[r2SCAN+DMFT on the frontier bands at 600 K] MnK₂O₄ (#12), bands: r2scan, kelvin: 600: instantaneous local magnetic moment along one axis from DMFT on the frontier bands = 1 μ_B
[r2SCAN+DMFT on the frontier bands at 600 K] Ti₂O₃ (#71), bands: r2scan, kelvin: 600: instantaneous local magnetic moment along one axis from DMFT on the frontier bands = 0.98 μ_B